Formula, Symmetry, Case, Functional, Remark, Result
SiCl3 + CH3Cl abstraction channel of the gas-phase SiCl4 + CH3 reaction, -, -, ωB97X-D3(BJ), -, Si-Cl distance (reacting bond in the first reactant) 2.02 Å; Si-Cl Mayer bond order (reacting bond in the first reactant) 1.25; Hirshfeld charge on the Si in the first reactant 0.34 e
a shorted capacitor of polar (Pca21) Hf0.5Zr0.5O2 (111) between Ru(0001) electrodes, -, "6 cation planes thick, ordered alloy, hcp Ru strained to fit the film, abrupt single-domain model, polarization counted from cubic fluorite, with 1 O added for each outermost cation at its top interface, polarized toward the top interface, at the interface that the polarization points toward", r2SCAN+rVV10, not checked against measurements, distance from the film's outermost cations to the electrode's first plane 3.47 Å; buckling of the electrode's first plane 0.18 Å; Bader charge of the nearer half of the electrode 6.66 e/nm²; mean Bader charge of the film's outermost O -1.13 e; greatest height of the film's O beyond its outermost cations 2.24 Å
Nb(NtBu)(NEt2)3 adsorbed on α-cristobalite SiO2(101) with 4.9 single silanols per nm², -, "coverage 0.61 per nm², intact", r2SCAN+rVV10, "this method missed its lab check; at best metastable, as a reacted form is lower in r2SCAN+rVV10", adsorption energy (negative if bound) -1.24 eV
cubic BP, -, "Be-on-B substitution (Be_B), charge -1, no free-carrier scattering, 1e20 defects/cm³", HSE06 (partly with r2SCAN force constants) + T-matrix and Boltzmann transport, the same calculation in r2SCAN missed its lab check on dopants that give free carriers, mean phonon-defect scattering rate from the mass change alone (1.5 THz) 0.00011 ns⁻¹; mean phonon-defect scattering rate from the mass change alone (2 THz) 0.00036 ns⁻¹; mean phonon-defect scattering rate from the mass change alone (3 THz) 0.0019 ns⁻¹; mean phonon-defect scattering rate from the mass change alone (4 THz) 0.0063 ns⁻¹; mean phonon-defect scattering rate from the mass change alone (6 THz) 0.043 ns⁻¹; mean phonon-defect scattering rate from the mass change alone (8 THz) 0.19 ns⁻¹
an extra F atom in amorphous Mo2C, -, "mean over cells, without zero-point energy", PBEsol on rescaled r2SCAN geometries, "not checked against measurements; a most stable site has a host atom moved to another place, and a lower one may have been missed; an unconverged hop may be higher; a site's energy may be too low, if the glass itself settled; for H in metallic glasses such barriers are mostly above the measured ones; a learned potential made the glass", activation energy of diffusion 2.12 eV
V_O defect in the interface region of a-Al2O3 on a-SiO2, -, "2.1 Å into the amorphous Al2O3 from interface 1, total charge +1, reaction: H in the O vacancy → the vacancy + H on a nearby anion", HISS, one path at one site in one model; the products have a lower arrangement; not checked against measurements, reverse barrier 0.51 eV; reaction energy (final less initial state) 2.74 eV
wurtzite AlN co-doped with Zn (16.7% of cation sites) and Hf (16.7% of cation sites), -, "(0001) film at -2% biaxial strain, one quasi-random Al32Zn8Hf8N48 cell", DFT-PBEsol, the same calculation in r2SCAN+rVV10 missed its lab check, optical permittivity perpendicular to c 5.54; optical permittivity along c 5.82
ZnO, -, "Li-H pair (Li_Zn–H_i), charge 0, C3v symmetry, local vibrational mode: the 2nd highest of 5, a bend or wag of H across its bond to O, 2-fold degenerate", HSE06 at r2SCAN's lattice, -, harmonic wavenumber 717 cm-1
conversion of H2O2 + Sn(OH)3(OIn(OH)2(H2O)) to In(OH)2(OOH)(H2O) + Sn(OH)4 in water, -, "undissociated molecules at 1 mol/L in pure water, no explicit solvent", PBE0-D3(BJ)/SMD//B3LYP-D4, checked against only a few measurements, Gibbs energy of reaction at 25 °C 13.7 kJ/mol
InP, -, "migration of the H interstitial, path: the lowest for long-range travel, charge +1", DFT-PBEsol, the same calculation in r2SCAN missed its lab check, migration volume (positive if pressure raises the barrier) -9.4 Å³; slope of the migration barrier with tensile biaxial strain in the (001) plane (minimum over orientations) 14 meV/%; slope of the migration barrier with tensile biaxial strain in the (001) plane (maximum over orientations) 75 meV/%; slope of the migration barrier with tensile strain under uniaxial stress along [110] (minimum over orientations) 2 meV/%; slope of the migration barrier with tensile strain under uniaxial stress along [110] (maximum over orientations) 72 meV/%
wurtzite GaN co-doped with Mg (8.33% of cation sites) and Hf (8.33% of cation sites), -, "(0001) film at +2% biaxial strain, one quasi-random Ga40Mg4Hf4N48 cell", DFT-r2SCAN, not checked against measurements, electromechanical coupling kt² 6.8 %
layer of atomic O on the Al/Ir-terminated IrAl(110) surface, -, 9.8 O atoms/nm², BEEF-vdW on rescaled rev-vdW-DF2 geometries, the same calculation in rev-vdW-DF2 missed its lab check on pure metals, "mean adsorption energy per O atom (O taken from gaseous H2O minus H2, negative if exothermic) -0.37 eV"
gaseous SiMeBr3, -, name: tribromo(methyl)silane, ωB97M-V//ωB97X-D3(BJ), -, Br 4p share of the extra electron's orbital in the relaxed anion 42 %; Si 3s share of the extra electron's orbital in the relaxed anion 25 %; Si 3p share of the extra electron's orbital in the relaxed anion 25 %; root-mean-square radius of the extra electron's orbital in the relaxed anion 2.3 Å
clean W(110) surface, -, "reaction Mo(cht)(CO)3 → C10H7MoO3* + H* (by C-H scission; Mo(cht)(CO)3 = tricarbonyl(cycloheptatriene)molybdenum) at a full inhibitor layer of acetylacetone (enol) (bound by Hacac → C5H7O2* + ½ H2; 2.7 per nm²), less one molecule per cell,, 1.48 nm² cell, gas at 10 Pa", transition-state theory on optB88-vdW//r2SCAN+rVV10, not checked against measurements; assumes that the H is carried off; with estimated vibrations, "log10 of the net rate per site in s⁻¹, ignoring competing reactions (150 °C) 4.2; log10 of the net rate per site in s⁻¹, ignoring competing reactions (250 °C) 4.1; log10 of the net rate per site in s⁻¹, ignoring competing reactions (350 °C) 4.1"
orthorhombic V3B4, Immm, -, DFT-r2SCAN, not checked against measurements, ballistic conductance per area (across the (001) plane) 0.724 ×10¹⁵ S/m²; ballistic conductance per area (across the (100) plane) 0.892 ×10¹⁵ S/m²; ballistic conductance per area (across the (010) plane) 0.787 ×10¹⁵ S/m²; ballistic conductance per area (across the (110) plane) 0.801 ×10¹⁵ S/m²; ballistic conductance per area (across the (101) plane) 0.885 ×10¹⁵ S/m²; ballistic conductance per area (across the (011) plane) 0.783 ×10¹⁵ S/m²
Ga on As's site near the interface of pseudomorphic Al0.25Ga0.75As on GaAs(001), -, "4.9 Å into the Al0.25Ga0.75As from interface 1, at a site bonded to 1 Al + 3 Ga", TASK, one site in one model; one charge is only metastable; the same calculation in HSE06 missed its lab check, transition level above valence band of GaAs (+1/0) -0.16 eV